DFT results

When NbRuNiSi3 (R3m, no. 160) is calculated with PET-OMat-S (machine-learned potential), the elastic stiffness constant C44 is 56.23 GPa, the Poisson's ratio νH in the Hill approximation is 0.370, the longitudinal wave velocity of the polycrystalline aggregate is 6.132 km s⁻¹, the transverse wave speed cT in a polycrystalline solid is 2.788 km s⁻¹ and the θD from elastic constants is 376.7 K.
When LaHgPb (P63mc) is calculated with PET-MAD-S 1.6 (machine-learned potential) (remark: doubtful: it relaxed to a cell whose proportions differ from the given one's by over 8%), the elastic stiffness constant C44 is 26.92 GPa, the Poisson's ratio νH in the Hill approximation is 0.339, the longitudinal wave velocity of the polycrystalline aggregate is 2.689 km s⁻¹, the transverse wave speed cT in a polycrystalline solid is 1.326 km s⁻¹ and the θD from elastic constants is 143.9 K.
When Zn2Ga2S2Se3 (P-3m1) is calculated with PET-MAD-S 1.6+D3(BJ) (machine-learned potential), the elastic stiffness constant C44 is 12.62 GPa and the Poisson's ratio νH in the Hill approximation is 0.286.
We ran SevenNet-0 (machine-learned potential) on Cr7Ga (I4/mmm, no. 139) and found that its elastic stiffness constant C44 is 19.49 GPa, its Poisson's ratio νH in the Hill approximation is 0.418, its longitudinal wave velocity of the polycrystalline aggregate is 4.779 km s⁻¹, its transverse wave speed cT in a polycrystalline solid is 1.791 km s⁻¹ and its θD from elastic constants is 264.4 K.
We ran HSE06 hybrid DFT on cubic silver tantalate and found that its elastic stiffness constant C44 is 73.07 GPa, its Poisson's ratio νH in the Hill approximation is 0.299, its longitudinal wave velocity of the polycrystalline aggregate is 6.378 km s⁻¹, its transverse wave speed cT in a polycrystalline solid is 3.417 km s⁻¹ and its θD from elastic constants is 490.9 K.
When B5PAs3Sb (R3m) is calculated with MACE-MPA-0 (machine-learned potential), the elastic stiffness constant C44 is 61.48 GPa, the Poisson's ratio νH in the Hill approximation is 0.307, the Vickers hardness (empirical model) is 10.59 GPa, the longitudinal wave velocity of the polycrystalline aggregate is 7.101 km s⁻¹, the transverse wave speed cT in a polycrystalline solid is 3.745 km s⁻¹ and the θD from elastic constants is 513.3 K.
When In3GaAl3Sb7 (R3m, no. 160) is calculated with PET-OMAD-S+D3(BJ) (machine-learned potential), the elastic stiffness constant C44 is 20.84 GPa, the Poisson's ratio νH in the Hill approximation is 0.296, the Vickers hardness (empirical model) is 3.611 GPa, the longitudinal wave velocity of the polycrystalline aggregate is 3.953 km s⁻¹, the transverse wave speed cT in a polycrystalline solid is 2.126 km s⁻¹ and the θD from elastic constants is 226.9 K.
When Ag5Cu (P4/mmm, no. 123) is calculated with MACE-MPA-0 (machine-learned potential), the elastic stiffness constant C44 is 44.50 GPa, the Poisson's ratio νH in the Hill approximation is 0.356, the longitudinal wave velocity of the polycrystalline aggregate is 3.556 km s⁻¹, the transverse wave speed cT in a polycrystalline solid is 1.679 km s⁻¹ and the θD from elastic constants is 218.6 K.